| Formula | Space group | Case | Method | Ionization energy [eV] |
|---|---|---|---|---|
| Rb2PdH4 (101) | P42/mnm | Rb-terminated, with 2 H beneath, from the bulk band edges | HSE06 | 5.01 |
| LiGaSiO4 (210) | Pna21 | O-terminated, with GaO beneath, from the bulk band edges | r2SCAN | 7.55 |